Computed values

Compound; Symmetry; Method; Static dielectric constant
RbSbO2; C2/c; PBEsol; 10.0